Calculated properties

Q: What does HSE06 on r²SCAN geometries give for an O atom (neighbours Ga at 1.81 Å (which has 3 O), Zn at 1.91 Å (4 O), In at 2.08 Å (5 O); 3.01 Å from the defect) at an O vacancy (charge +1; the missing O was bonded to 1 In and 2 Ga; nearest metals In at 1.8 Å, Ga at 1.8 Å, Ga at 2.8 Å, Ga at 3.2 Å and Zn at 3.6 Å) in amorphous InGaZnO4 of low density (4.75 g/cm³) (remark: a learned potential made the glass; this form is never the stable one in HSE06)?
A: The s contribution to the local spin moment in the PAW sphere is 0.005 electrons and the p-orbital spin population in the atom's PAW sphere is 0.047 electrons.

Q: What does HSE06 on r²SCAN geometries give for an In atom (neighbours O at 2.05, 2.10, 2.11, 2.19 and 2.21 Å; nearest metal Zn at 2.98 Å; 5.01 Å from the defect) at an O vacancy holding one H (charge 0; as H on metal; the missing O was bonded to 3 In and 1 Ga; nearest metals In at 2.0 Å, Ga at 2.1 Å, In at 2.2 Å, In at 2.3 Å and Zn at 3.2 Å) in amorphous In-Ga-Zn oxide (In:Ga:Zn = 3:1:2) (remark: a learned potential made the glass; it may ionize in a larger cell; this form is never the stable one in HSE06)?
A: The s contribution to the local spin moment in the PAW sphere is 0.002 electrons, the p-orbital spin population in the atom's PAW sphere is 0.002 electrons and the spin-up minus spin-down d occupation in the atom's PAW sphere is 0.000 electrons.

Q: What does HSE06 on r²SCAN geometries give for an O atom (neighbours Ga at 1.83 Å (which has 4 O), Ga at 1.86 Å (3 O), In at 2.15 Å (6 O); 2.68 Å from the defect) at an O vacancy (charge +1; the missing O was bonded to 3 Ga; nearest metals Ga at 1.8 Å, Ga at 2.2 Å, Ga at 2.2 Å, Ga at 2.7 Å and Ga at 3.4 Å) in amorphous indium-gallium oxide (1:5 In:Ga) (remark: a learned potential made the glass; this form is never the stable one in HSE06)?
A: The s contribution to the local spin moment in the PAW sphere is 0.008 electrons and the p-orbital spin population in the atom's PAW sphere is 0.049 electrons.

Task: estimate the HSE06 on r²SCAN geometries result for a Ga atom (neighbours O at 1.84, 1.86, 1.93, 1.99 and 2.02 Å; nearest metal Ga at 2.80 Å; 3.08 Å from the defect) at interstitial H (charge 0; as unbonded H; nearest metals Ga at 2.4 Å, Ga at 2.7 Å, Ga at 2.8 Å, Ga at 2.9 Å and Ga at 3.0 Å) in Ga2O3 in the amorphous state (remark: a learned potential made the glass; this form is never the stable one in HSE06).
Answer: s contribution to the local spin moment in the PAW sphere -0.001 electrons, p-orbital spin population in the atom's PAW sphere -0.001 electrons and spin-up minus spin-down d occupation in the atom's PAW sphere 0.000 electrons

Q: What does LAK on r²SCAN geometries give for a Ga atom (neighbours O at 1.80, 1.82, 1.84 and 1.88 Å; nearest metal Ga at 3.01 Å; 4.89 Å from the defect) at an O vacancy (charge +1; the missing O was bonded to 3 Ga; nearest metals Ga at 1.8 Å, Ga at 2.1 Å, Ga at 2.6 Å, Ga at 3.1 Å and Ga at 3.1 Å) in amorphous gallium-zinc oxide (5:1 Ga:Zn) (remark: a learned potential made the glass; this form is never the stable one in HSE06)?
A: The s contribution to the local spin moment in the PAW sphere is 0.001 electrons, the p-orbital spin population in the atom's PAW sphere is 0.001 electrons and the spin-up minus spin-down d occupation in the atom's PAW sphere is 0.001 electrons.

Q: What does HSE06 on r²SCAN geometries give for a Zn atom (neighbours O at 1.94, 2.01 and 2.14 Å; nearest metal Ga at 2.87 Å; 2.02 Å from the defect) with the most spin in its sphere at an O vacancy (charge +1; the missing O was bonded to 2 In and 2 Zn; nearest metals Zn at 2.0 Å, Zn at 2.0 Å, In at 2.5 Å, In at 2.7 Å and Zn at 2.8 Å) in amorphous In-Ga-Zn oxide (In:Ga:Zn = 5:1:3) (remark: a learned potential made the glass; it may ionize in a larger cell; this form is never the stable one in HSE06)?
A: The s contribution to the local spin moment in the PAW sphere is 0.082 electrons, the p-orbital spin population in the atom's PAW sphere is 0.049 electrons and the spin-up minus spin-down d occupation in the atom's PAW sphere is 0.000 electrons.

Q: What does LAK on r²SCAN geometries give for an In atom (neighbours O at 2.09, 2.11, 2.12 and 2.17 Å; nearest metal In at 3.16 Å; 2.32 Å from the defect) with the most spin in its sphere at an O vacancy (charge +1; the missing O was bonded to 3 In and 1 Zn; nearest metals In at 2.2 Å, In at 2.3 Å, Zn at 2.6 Å, In at 2.6 Å and Ga at 3.3 Å) in amorphous 4:1:1 indium-gallium-zinc oxide (remark: a learned potential made the glass; it may ionize in a larger cell; this form is never the stable one in HSE06)?
A: The s contribution to the local spin moment in the PAW sphere is 0.074 electrons, the p-orbital spin population in the atom's PAW sphere is 0.038 electrons and the spin-up minus spin-down d occupation in the atom's PAW sphere is 0.005 electrons.

Q: What does r2SCAN give for an O atom (neighbours Ga at 1.85 Å (which has 3 O), Zn at 1.91 Å (5 O), Ga at 2.15 Å (5 O), In at 2.28 Å (6 O); 3.18 Å from the defect) at an O vacancy holding one H (charge 0; as H on metal; the missing O was bonded to 2 Ga and 1 Zn; nearest metals Ga at 1.8 Å, Ga at 1.9 Å, Zn at 2.6 Å, Ga at 3.5 Å and Zn at 3.6 Å) in amorphous In-Ga-Zn oxide (In:Ga:Zn = 1:3:2) (remark: a learned potential made the glass; this form is never the stable one in HSE06)?
A: The s contribution to the local spin moment in the PAW sphere is 0.005 electrons and the p-orbital spin population in the atom's PAW sphere is 0.049 electrons.

Q: What does LAK on r²SCAN geometries give for an O atom (neighbours Ga at 1.81 Å (which has 4 O), Zn at 1.90 Å (3 O), In at 2.04 Å (5 O); 3.02 Å from the defect) at an O vacancy (charge +1; the missing O was bonded to 1 Ga and 3 Zn; nearest metals Zn at 1.8 Å, Zn at 1.8 Å, Zn at 2.1 Å, Ga at 2.7 Å and In at 3.5 Å) in amorphous 1:2:1 indium-gallium-zinc oxide (remark: a learned potential made the glass; it may ionize in a larger cell; this form is never the stable one in HSE06)?
A: The s contribution to the local spin moment in the PAW sphere is 0.007 electrons and the p-orbital spin population in the atom's PAW sphere is 0.031 electrons.

Task: estimate the LAK on r²SCAN geometries result for a Ga atom (neighbours O at 1.81, 1.81, 1.85 and 1.91 Å; nearest metal Ga at 2.96 Å; 4.61 Å from the defect) at an O vacancy (charge +1; the missing O was bonded to 1 Ga and 2 Zn; nearest metals Ga at 1.6 Å, Zn at 1.6 Å, Zn at 2.5 Å, Ga at 3.3 Å and Ga at 3.3 Å) in amorphous gallium-zinc oxide (1:1 Ga:Zn) (remark: a learned potential made the glass; this form is never the stable one in HSE06).
Answer: s contribution to the local spin moment in the PAW sphere 0.003 electrons, p-orbital spin population in the atom's PAW sphere 0.005 electrons and spin-up minus spin-down d occupation in the atom's PAW sphere 0.002 electrons

Q: What does LAK on r²SCAN geometries give for a Zn atom (neighbours O at 1.93, 1.95 and 2.04 Å; H at 1.92 Å; nearest metal Zn at 2.95 Å; 1.92 Å from the defect) at an O vacancy holding one H (charge 0; as H on metal; the missing O was bonded to 2 Ga and 1 Zn; nearest metals Zn at 1.9 Å, Ga at 2.0 Å, Ga at 2.5 Å, Ga at 2.7 Å and Ga at 3.2 Å) in amorphous gallium-zinc oxide (2:1 Ga:Zn) (remark: a learned potential made the glass; this form is never the stable one in HSE06)?
A: The s contribution to the local spin moment in the PAW sphere is 0.003 electrons, the p-orbital spin population in the atom's PAW sphere is 0.004 electrons and the spin-up minus spin-down d occupation in the atom's PAW sphere is 0.006 electrons.

Task: estimate the LAK on r²SCAN geometries result for a Ga atom (neighbours O at 1.82, 1.90, 1.94 and 1.96 Å; H at 1.78 Å; nearest metal Zn at 3.11 Å; 1.78 Å from the defect) at interstitial H (charge 0; as H on metal; nearest metals Ga at 1.8 Å, Zn at 2.6 Å, Zn at 2.7 Å, Ga at 2.7 Å and In at 3.1 Å) in amorphous 5:1:6 indium-gallium-zinc oxide (remark: a learned potential made the glass; this form is never the stable one in HSE06).
Answer: s contribution to the local spin moment in the PAW sphere -0.008 electrons, p-orbital spin population in the atom's PAW sphere -0.001 electrons and spin-up minus spin-down d occupation in the atom's PAW sphere 0.021 electrons

Task: estimate the r2SCAN result for an H atom (neighbours Zn at 1.77 Å (which has 5 O), In at 2.19 Å (4 O); nearest O at 2.54 and 2.70 Å) at an O vacancy holding one H (charge 0; as H on metal; the missing O was bonded to 1 In, 2 Ga and 1 Zn; nearest metals In at 1.8 Å, Ga at 2.0 Å, Zn at 2.2 Å, Ga at 2.5 Å and Ga at 3.5 Å) in amorphous 3:2:1 indium-gallium-zinc oxide (remark: a learned potential made the glass; it may ionize in a larger cell; this form is never the stable one in HSE06).
Answer: s contribution to the local spin moment in the PAW sphere 0.077 electrons

Task: estimate the LAK on r²SCAN geometries result for an In atom (neighbours O at 2.01, 2.11, 2.12, 2.20 and 2.57 Å; H at 2.21 Å; nearest metal In at 3.36 Å; 2.21 Å from the defect) at an O vacancy holding two H (charge +1; as H2; the missing O was bonded to 3 Ga; nearest metals Ga at 1.8 Å, Ga at 2.2 Å, Ga at 2.3 Å, Ga at 3.3 Å and In at 3.4 Å) in amorphous indium-gallium oxide (1:1 In:Ga) (remark: a learned potential made the glass; it may ionize in a larger cell; this form is never the stable one in HSE06).
Answer: s contribution to the local spin moment in the PAW sphere 0.040 electrons, p-orbital spin population in the atom's PAW sphere 0.032 electrons and spin-up minus spin-down d occupation in the atom's PAW sphere 0.007 electrons

Task: estimate the HSE06 on r²SCAN geometries result for an In atom (neighbours O at 2.04, 2.06, 2.09, 2.21 and 2.42 Å; nearest metal Zn at 3.10 Å; 2.66 Å from the defect) at interstitial H (charge 0; as H on metal; nearest metals Zn at 1.7 Å, Zn at 2.3 Å, In at 2.7 Å, Ga at 2.7 Å and Zn at 3.0 Å) in amorphous 1:1:2 indium-gallium-zinc oxide (remark: a learned potential made the glass; this form is never the stable one in HSE06).
Answer: s contribution to the local spin moment in the PAW sphere -0.003 electrons, p-orbital spin population in the atom's PAW sphere -0.003 electrons and spin-up minus spin-down d occupation in the atom's PAW sphere 0.001 electrons

Task: estimate the LAK on r²SCAN geometries result for a Zn atom (neighbours O at 1.88, 1.97, 2.03 and 2.17 Å; H at 1.83 Å; nearest metal Zn at 2.84 Å; 1.83 Å from the defect) at interstitial H (charge 0; as H on metal; nearest metals Zn at 1.8 Å, Zn at 2.1 Å, Ga at 2.4 Å, Zn at 2.4 Å and Zn at 2.9 Å) in amorphous In-Ga-Zn oxide (In:Ga:Zn = 1:1:4) (remark: a learned potential made the glass; this form is never the stable one in HSE06).
Answer: s contribution to the local spin moment in the PAW sphere -0.009 electrons, p-orbital spin population in the atom's PAW sphere -0.001 electrons and spin-up minus spin-down d occupation in the atom's PAW sphere 0.065 electrons